DFT results

L11 CuPt (space group R-3m), on the lattice of NiPt; PBEsol; mean nearest-neighbour distance: 2.603 Å; mean bond length between the Cu site and its 12 nearest neighbours: 2.640 Å
NiSrCO$_{4}$ (space group Ccc2); PBE+U; lattice parameter a: 9.298 Å; b lattice parameter: 13.66 Å; unit cell dimension c: 6.640 Å